DFT results

Task: estimate the HISS result for an unsaturated bond on a Si atom bonded to three C atoms, close to the interface of SiO2 on 4H-SiC(1-100) (0.2 Å into the 4H-SiC from interface 1, total charge 0, reaction: Si• + HF → Si-F + H) (remark: one path at one site in one model; the released atom ends up bonded, not free; a higher saddle may be missing; not checked against measurements).
Answer: forward barrier 0.99 eV